First-principles data

Within PBEsol+DMFT at 600 K with a fixed double counting, paramagnetic, CaCoH3 in Pm-3m (double counting: fixed, kelvin: 600) is found to have an E_g (DMFT, paramagnetic) of 0.0 eV, an effective mass enhancement from dynamical mean-field theory of 2.70, a DMFT electronic specific heat coefficient per formula unit of 9.9 mJ/(mol K²), a maximum persistent local magnetic moment along one axis in the paramagnetic state (DMFT) of 0.70 Bohr magnetons and a largest single-axis instantaneous local moment from dynamical mean-field theory of 1.40 Bohr magnetons.
Within r2SCAN+DMFT at 600 K with a fixed double counting, paramagnetic, Sc4FeRh3 in Im-3m (double counting: fixed, bands: r2scan, kelvin: 600) is found to have an E_g (DMFT, paramagnetic) of 0.0 eV, an effective mass enhancement from dynamical mean-field theory of 1.12, a DMFT electronic specific heat coefficient per formula unit of 7.0 mJ/(mol K²), a maximum persistent local magnetic moment along one axis in the paramagnetic state (DMFT) of 0.20 Bohr magnetons and a largest single-axis instantaneous local moment from dynamical mean-field theory of 1.59 Bohr magnetons.